r2SCAN on HSE06 geometries gives a nitrogen–hafnium defect pair (NO–HfY) in cubic yttrium oxide (Ia-3) (charge -1, spin 1/2, on the Y site with 6 O at a mean 2.28 Å, about C1 symmetry, nucleus: Y with 6 O at 2.28 to 2.36 Å, with the most spin) (remark: hardly checked against measurements for such a metal; the orbital term is left out, and may be large; the isotropic part lacks core polarization) an isotropic hyperfine constant a of yttrium-89 of -43.8 MHz and an Y-89 axial HFCC b (A∥ = a_iso + 2b) of -2.06 MHz.